DFT results

## amorphous indium gallium zinc oxide with an atomic ratio of In:Ga:Zn = 1:2:1, In atom (bonded to 5 O; 2.49 Å from the defect) at interstitial H (charge +1; as a hydroxyl; nearest metals In at 2.5 Å, Ga at 2.5 Å, In at 2.6 Å, Ga at 3.0 Å and Ga at 3.0 Å)
r2SCAN results
remark: not checked against measurements; a learned potential made the glass; includes a lasting rearrangement of the glass; without the cell's charged background, about 0.2 eV higher per unit of positive charge; with the core hole its sign may differ
In 1s BE shift (initial state only) vs. mean In BE of the defect-free film: -0.01 eV
change in the atom's initial-state In 1s binding energy on introducing the defect: -0.13 eV